First-principles data

Within PBE+D3, a (11-20)-oriented surface of akimotoite (MgSiO₃) (#148) (7.1-Å-thick slab) is found to have an electron affinity of 3.09 eV.